Calculated properties

Calculations on perovskite KNbO3 ((001) film at -1% biaxial strain, space group Cm, pseudocubic axes a ≤ b) with DFT-PBEsol (remark: not checked against measurements; functionals give different space groups) yield a mean polar displacement of Nb along a of 0.056 Å, a mean polar displacement of Nb along b of 0.056 Å and a mean polar displacement of Nb along c of 0.162 Å.